Formula & Symmetry & System & Method & Remark & Result \\
\hline
tetragonal Cd2Hg2S5Zn & I-4m2 & - & WC & - & energy of formation -0.48 eV/atom \\
Ag3AsSe4 & P-43m & - & BLYP & - & longitudinal speed of sound in a polycrystal 3.104 km/s; transverse speed of sound in a polycrystal 1.266 km/s; elastic Debye temperature 137.8 K \\
tetragonal LiSb3Ti2 & P-4m2 & - & DFT (r2SCAN) & - & resistivity times mean free path, ρλ (along c) 39.91 10⁻¹⁶ Ω m² \\
LaCu2Al3 & P6/mmm & - & DFT (r2SCAN) & without LO-TO splitting & top optical phonon 412 cm-1 \\
tetragonal B2Mn2Tb & I4/mmm & - & DFT (r2SCAN) & not the ground state; doubtful & energy of formation -0.32 eV/atom \\
SrInSnH & P3m1 & - & MACE-MPA-0 (machine-learned potential) & without LO-TO splitting & top optical phonon 1000 cm-1 \\
KLi2AsS4 & I-42m & - & hybrid DFT (HSE06) & - & energy of formation -0.96 eV/atom \\
trigonal Pd2Sn3 & P-3m1 & in the Pd2Ga3 lattice & hybrid DFT (HSE06) & - & theoretical band gap 0.00 eV \\
orthorhombic AgNiTi4 & Cmmm & - & DFT-PBEsol & - & elastic Debye temperature 389.1 K \\
trigonal PdS8SrV2 & P-3 & - & SOGGA11 & doubtful & mean electronic relative permittivity 15.41; long-wavelength refractive index (mean over directions) 3.926 \\
Ta2CSb & P63/mmc & - & SevenNet-0 (machine-learned potential) & - & shear modulus (Hill average) 41.35 GPa; Young's modulus (Hill average) 114.2 GPa; elastic constant C11 245.1 GPa; elastic constant C12 148.6 GPa; elastic constant C13 120.7 GPa; elastic constant C33 191.5 GPa \\
monoclinic Au2BaBi2Ca & C2/m & - & DFT-PBEsol & - & lattice constant a 8.348 Å; lattice constant b 4.822 Å; lattice constant c 8.467 Å; density 9.640 g/cm³; mean distance to the nearest neighbour 3.003 Å; mean distance from Au to its 3 nearest neighbours 2.813 Å \\